Simulation summary

With r2SCAN+rVV10, we obtain for the reaction O-H* + Si(nPr)Cl3 → O-Si(nPr)Cl2* + HCl (first ligand exchange) on α-cristobalite SiO₂(101) surface with a single-silanol density of 4.9 nm⁻² (1.63 nm² surface cell) a TS distance between the H and Cl atoms that become bonded of 2.16 Å, a TS distance between the Si and O atoms that become bonded of 1.81 Å, a TS bond length of the O–H bond that is cleaved of 0.99 Å, a TS bond length of the Si–Cl bond that is cleaved of 2.45 Å and a lower bound on the imaginary vibrational wavenumber of the transition state of 55 1/cm.